DFT results

[r2SCAN] C at the asymmetric 33.6° grain boundary (-2 -13 5)/(-3 -3 2) (Σ33) in bcc Mo, lowest-energy configuration found, 2.86 solute atoms/nm² (remark: a lower structure may exist): shortest C–Mo interatomic distance = 2.04 Å, ⟨q_Bader⟩ of solute C = -1.56 e, average volume of Voronoi cells centered on C solute atoms = 9.9 Å³